Computed values

Within r2SCAN, Np2Pt3Si4 (Cmcm) is found to have a formation energy per atom of -1.00 eV/atom.
Li2MnAuF8 (P-1) was studied in r²SCAN+U+rVV10, where its formation energy per atom equals -2.40 eV/atom.
LiMn5O6 (P31m) was studied in r²SCAN+U, where its formation energy per atom equals -1.93 eV/atom.
Within PBE, monoclinic Gd2O3 (C2/m) is found to have a formation energy per atom of -3.42 eV/atom. When Gd2O3 (C2/m) is measured, the formation enthalpy is -3.763 eV/atom (B form, 298 K).